compound; space group; case; functional; formation energy from the elements [eV/atom]
BiNa2K; Pnma, No. 62; -; r²SCAN+rVV10; -0.51
Ga2MgAs2S4; R-3m, No. 166; -; optB86b-vdW; -0.74
SnGa2O4; Ama2, No. 40; -; DFT-PBEsol; -1.70
SnOs2Ge2; Pbcn, No. 60; -; r²SCAN+rVV10; 0.05
Sn5Sb4Te3; P3m1, No. 156; non-spin-polarized; r²SCAN+rVV10; -0.11
In3Hf2CCl2; P-3m1, No. 164; -; r²SCAN+rVV10; -1.05
PtK2At6; I4/mmm, No. 139; -; r²SCAN+rVV10; -0.69
BePdS2; P-4m2; -; DFT-r2SCAN; -0.83